Crystal; System; Theory; Effective coordination of Hf atoms; Mean bond length at Hf sites [Å]; Effective coordination of O atoms; Mean bond length at O sites [Å]
polar orthorhombic (Pca21) HfO2; clamped to the polar phase's (111) plane at +2% biaxial strain, in its own lowest orientation; r2SCAN+rVV10; 6.7; 2.142; 3.4; 2.141